Computed values

a mean-field microkinetic model on r²SCAN+rVV10//rev-vdW-DF2 (worse than guessing on published processes) run on [RuCl2(CO)3]2 + Zn(C2H5)2 thermal ALD of Ru on an Ru(0001) substrate, doses: 10 Pa for 2 s then 100 Pa for 10 s, with 5 s purges (remark: this model missed its lab check; the model has no sink for the precursor's carbon, so any that stays limits growth; the cycles deposit an excess of the co-reactant's metal, off the film's composition, with solid C favoured; the co-reactant alone keeps depositing its own metal; the outcome rests on a by-product's vapour pressure, which is very unsure) finished: net Ru loading per cycle at T = 200 °C = 16 atoms/nm²